Calculated properties

crystal & case & theory & remark & spin population summed over all Hf atoms [electrons] & spin population summed over all O atoms [electrons] & spin population summed over all S atoms [electrons] & spin population summed over all Sn atoms [electrons] \\
\hline
monoclinic HfO$_2$ & Sn$_{\mathrm{Hf}}$-S$_{\mathrm{O}}$ pair, net charge +1, electron spin 1/2, host O site with 3 bonds to Hf averaging 2.08 Å, symmetry close to C1 & PBEsol on HSE06 geometries & this charge is never the stable one & 0.03 & 0.53 & 0.44 & 0.00 \\